Simulation summary

| compound | symmetry | system | functional | remark | result |
|---|---|---|---|---|---|
| cubic yttrium(III) oxide | Ia-3 | barium-on-yttrium substitution (BaY), Wyckoff 8a site, 6-fold coordinated by O, mean neighbour distance 2.28 Å | r²SCAN with HSE06 band edges + a polaron self-interaction correction | such peaks were too low in GaN; this method missed its lab check on levels | emission maximum assuming radiative electron capture by a center of charge 0 3.38 eV |
| Li$_2$Ga | Cmcm | crystal structure from r2SCAN, cell edges c, a, b in order of increasing length | HSE06 | - | specific Sharvin conductance, (111) plane 0.488 ×10¹⁵ S/m² |
| amorphous Ga-Zn mixed oxide with a molar Ga-to-Zn ratio of 1:2 | - | O atom (bonded to 1 Ga and 2 Zn; 2.77 Å from the defect) at interstitial H (charge -1; as H on metal; nearest metals Zn at 1.7 Å, Zn at 1.7 Å, Zn at 2.8 Å, Ga at 2.8 Å and Zn at 3.1 Å) | LAK on r²SCAN geometries | such values missed their lab check; a learned potential made the glass; usually not the lowest form at this charge | nuclear quadrupole coupling constant C_Q of ¹⁷O 4.54 MHz |
| amorphous InGaZnO4 | - | O atom (neighbours Ga at 1.81 Å (which has 4 O), Zn at 1.97 Å (5 O), In at 2.10 Å (4 O); 3.81 Å from the defect) at interstitial H (charge -1; as H on metal; nearest metals Ga at 1.8 Å, In at 2.0 Å, Zn at 2.3 Å, Ga at 2.9 Å and In at 3.2 Å) | r2SCAN | such values missed their lab check; a learned potential made the glass; usually not the lowest form at this charge; includes a lasting rearrangement of the glass | nuclear quadrupole coupling constant C_Q of ¹⁷O 5.20 MHz; electric field gradient asymmetry parameter 0.47 |
| AlN (wurtzite), Zn content 25% and Zr content 25% of cation sites | - | fully relaxed, single Al$_{24}$Zn$_{12}$Zr$_{12}$N$_{48}$ SQS | LDA | - | piezoelectrically stiffened longitudinal sound velocity along the c axis 7.34 km s⁻¹ |
| added Si atom in a-Ta$_{75}$Si$_{25}$ | - | initially placed in the largest voids and relaxed, averaged over sites | PBEsol on r²SCAN geometries | the same calculation in r2SCAN missed its lab check; a learned potential made the glass; single hops understate the barrier to diffusion | single-hop diffusion barrier, easiest hop 0.96 eV; solution energy at the saddle point of the lowest-barrier hop, relative to bulk Si 0.81 eV |
| bond scission of adsorbed CH$_3$C(CH$_3$)CH$_3$ that gives CH$_3$C(CH$_2$)CH$_3$* and H* on ruthenium (0001) | - | - | harmonic transition-state theory on rev-vdW-DF2 | this method missed its lab check on barriers; the saddle is mainly another motion than the bond's breaking | log10(k$_f$/s⁻¹) at 200 °C 9.2; log10(k$_f$/s⁻¹) at 300 °C 9.9; log10(k$_f$/s⁻¹) at 400 °C 10.3; lg(k$_{rev}$/s⁻¹) at 300 °C, site-normalised, unit coverages 2.3 |
| oxygen vacancy (V_O) in amorphous indium gallium zinc oxide with In:Ga:Zn = 4:2:3 | - | mean over samples, Fermi level at the conduction band minimum, against ½O$_2$ | DD-PBE0 | a learned potential made the glass; not checked against measurements | site-minimum formation energy, charge +2 2.59 eV; site-minimum formation energy, charge 0 2.44 eV |